formula	space group	system	method	remark	work function [eV]
Zr2Co3Al	P63/mmc	(10-10) surface, 8.7 Å film	PBEsol	-	3.88
PdIn2	Fm-3m	(111) surface, 11.0 Å film	PBEsol	-	4.05
B2BaIrRh(100) slab	I-4m2	3.9 Å thick layer	r2SCAN+SOC	-	4.40
In3Mg3Pt2Rh(10-10) slab	P-62m	6.7 Å thick layer	HSE06	-	4.15
Ti3Pd3Ge2Si	P-62m	(10-10) surface, 17.0 Å film	r2SCAN+D3(BJ)+SOC	-	3.70
CoInNiSb(100) slab	P21	9.7 Å thick layer	PBEsol	-	4.46
lautite (AsCuS)	-	(110) surface, 3.6 Å thick layer	PBEsol	-	5.07
Ti5In4	I4/mmm	(110) surface, 21.4 Å film	HSE06	-	4.57
La8AgGa2	C2/m	(010) surface, 7.7 Å film	r²SCAN	-	3.00
Ag8Pd(100) slab	I4/mmm	8.6 Å thick layer	HSE06	-	3.99
Nb2O6Ta(001) slab	P42/mnm	4.4 Å thick layer	r2SCAN+D3(BJ)	-	2.88
Al6CuNi2Rh3(001) slab	C2/m	12.4 Å thick layer	HSE06	-	4.87
Pd2PuSi2(100) slab	I4/mmm	8.1 Å thick layer	LDA	not the ground state	4.28
RuB (ruthenium monoboride)	P63/mmc	(10-10) surface, 12.3 Å thick layer	r2SCAN+SOC	-	5.11
Sn3Y5(100) slab	I4/mcm	11.9 Å thick layer	HSE06	-	3.57
Ag6CaSr2	-	(10-10) surface slab, thickness ≈ 7 Å, indexed as {11-20} in the underlying hexagonal cell, Au substituted for the outermost Ag	PBEsol	doubtful: the k-mesh, or the interpolation on it, may be too coarse	3.49